DFT results

Ba4BiTe2Cl [I4/mmm] by r²SCAN+rVV10 -> electron effective mass 0.37 electron masses